## Ba3Ga2 (110) surface (space group C2/c, monoclinic), slab thickness = 12.3 Å
DFT (r2SCAN) results
surface formation energy: 0.41 J/m2

## Rb3Li2I5 (010) surface (space group Immm, orthorhombic), slab thickness = 6.1 Å
DFT (r2SCAN) results
surface formation energy: 0.10 J/m2

## B2 ScAg (space group Pm-3m), (110) surface, 9.6 Å film
DFT (LDA) results
remark: doubtful: it includes the strain energy of another functional's geometry
surface formation energy: 1.50 J/m2

## Zr2V3Pt (10-10) surface (space group P63/mmc, hexagonal), slab thickness = 4.4 Å
hybrid DFT (HSE06) results
remark: doubtful: it includes the strain energy of another functional's geometry
surface formation energy: 2.28 J/m2

## LaRhSi2 (001) surface (space group Cmcm, orthorhombic), slab thickness = 8.4 Å
DFT-PBEsol results
surface formation energy: 1.43 J/m2

## Cs2AgCuO4 (space group Amm2), (010) surface, 7.8 Å film
DFT (r2SCAN) results
surface formation energy: 0.22 J/m2

## NaNiO2 (space group Pmmn), (100) surface, 11.2 Å film
r²SCAN+rVV10 results
remark: doubtful: the cells may be in different spin or electronic states, so their differences needn't come from the stated change
surface formation energy: 2.00 J/m2

## NaAcPb2S4 (100) surface (space group I4/mmm, tetragonal), slab thickness = 11.8 Å
PET-OMat-S (machine-learned potential) results
surface formation energy: 0.24 J/m2

## MnFe2Ni (11-20) surface (space group P3m1, trigonal), slab thickness = 7.3 Å
HSE12s results
remark: doubtful: it includes the strain energy of another functional's geometry
surface formation energy: 0.89 J/m2

## Co3Ga (100) surface (space group I4/mmm, tetragonal), slab thickness = 5.4 Å
DFT (r2SCAN) results
surface formation energy: 1.92 J/m2

## Nb2CSb (space group R-3m), (11-20) surface, 9.8 Å film
BLYP results
remark: doubtful: it includes the strain energy of another functional's geometry
surface formation energy: 1.32 J/m2

## CaAg2GeSi (100) surface (space group I4mm, tetragonal), slab thickness = 6.4 Å
hybrid DFT (HSE06) results
remark: doubtful: it includes the strain energy of another functional's geometry
surface formation energy: 1.02 J/m2

## MgLaSn (100) surface (space group I4/mmm, tetragonal), slab thickness = 9.1 Å
DFT (r2SCAN) results
surface formation energy: 1.07 J/m2

## Hf2ZrN (100) surface (space group Cmmm, orthorhombic), slab thickness = 4.8 Å
DFT (r2SCAN) results
surface formation energy: 1.88 J/m2

## HfTiCu (space group I4mm), (110) surface, 4.3 Å film
r²SCAN+D3(BJ)+SOC results
remark: doubtful: it includes the strain energy of another functional's geometry
surface formation energy: 2.33 J/m2

## ZrTiN2 (space group I41/amd), (001) surface, 4.4 Å film
hybrid DFT (HSE06) results
remark: doubtful: it includes the strain energy of another functional's geometry
surface formation energy: 1.52 J/m2